According to HSE06 hybrid DFT, Al4SnSb [P4/mmm, #123] has a V/N of 23.0 Å³ per atom.

According to DFT (PBEsol), Ba2Nb2O7 [C2/m, #12] (uniaxial [010] strain of -3%) has a V/N of 19.8 Å³ per atom.

According to rev-vdW-DF2, Ti2TaRh [P4/mmm] has a V/N of 15.9 Å³ per atom.

According to HISS+SOC, Ga5AsSb4 [Cm, #8] has a V/N of 27.1 Å³ per atom.

According to SCAN, MgLaSn2 [P4/mmm, #123] has a V/N of 26.7 Å³ per atom.

At the PET-OMAD-S (machine-learned potential) level, In2Al3N5 [R-3m, #166] (uniaxial [11-20] strain of +1%) shows a V/N of 10.0 Å³ per atom.

At the PET-OMat-S (machine-learned potential) level, BeZn3S4 [R3m, #160] (uniaxial [1-100] strain of +1.6%) shows a V/N of 18.9 Å³ per atom.

At the PET-OMAD-S+D3(BJ) (machine-learned potential) level, CsLiSe [P4/nmm] shows a V/N of 25.9 Å³ per atom.